{"compound": "FePt₃Ni₄ (010) surface", "space_group": "Immm", "system": "3.7 Å film", "method": "hybrid DFT (HSE06)", "total magnetic moment per atom [μB per atom]": 1.11}
{"compound": "AuAgCu₂ (110) surface", "space_group": "Pmmm", "system": "4.4 Å film", "method": "DFT-PBEsol", "near-Fermi-level density of states (DOS, window half-width ≈ 0.2 eV) [states/eV per atom]": 0.290}
{"compound": "TiSnSSe3", "system": "neutral Se vacancy (site 5 of 6) in a sheet, 36-atom cell", "method": "hybrid DFT (HSE06)", "near-Fermi-level density of states (DOS, window half-width ≈ 0.4 eV) [states/eV per atom]": 0.119}
{"compound": "Cu₂CdSiS₃Se", "space_group": "Cm", "method": "hybrid DFT (HSE06)", "calculated minimum direct band gap [eV]": 2.093}
{"compound": "MoPt₂ (100) surface", "space_group": "Immm", "system": "5.5 Å film", "method": "HSEsol+SOC", "remark": "doubtful: it includes the strain energy of another functional's geometry", "surface formation energy [J/m2]": 2.55}
{"compound": "BaCuSi₂P₃", "space_group": "P2₁/m", "method": "hybrid DFT (HSE06)", "calculated largest eigenvalue gap in the neighborhood of the Fermi level [eV]": 1.154, "calculated occupied-unoccupied gap [eV]": 1.154}
{"compound": "TiMnAl₂ (110) surface", "space_group": "P4/mmm", "system": "3.9 Å film", "method": "hybrid DFT (HSE06)", "total magnetic moment per atom [μB per atom]": 1.19}
{"compound": "RuPt₅ (110) surface", "space_group": "P4/mmm", "system": "3.9 Å film", "method": "DFT-PBEsol", "E_vac − EF [eV]": 5.76}
{"compound": "In2SbAsSn2S2", "space_group": "Pm", "method": "hybrid DFT (HSE06)", "calculated band gap [eV]": 0.00}
{"compound": "Mg₈Ag₆AlGa", "space_group": "I4/mmm", "method": "SevenNet-l3i5 (machine-learned potential)", "Debye temperature (elastic) [K]": 186.2}
{"compound": "Cs₃GaF₆ (112̄0) surface", "space_group": "R3̄", "system": "6.7 Å film", "method": "DFT (LDA)", "CBM depth below vacuum [eV]": 1.68}
{"compound": "alpha-NiMoO₄", "system": "Al substitutional on Ni (site 1 of 2), 1 in 4", "method": "r²SCAN+rVV10", "total spin moment per cell [μB]": 5, "maximum site-projected spin moment [μB]": 1.635}